{"formula": "diamond cubic Si", "sg": "Fd-3m", "case": "interstitial Y, charge +2, spin 1/2, about C3v symmetry, nucleus: Si with 4 Si at 2.34 to 2.36 Å, 4.58 Å from the atom with the most spin, mean of 3 alike", "xc": "r2SCAN on HSE06 geometries", "integrated spin magnetization in the atom's Voronoi volume [electrons]": 0.006}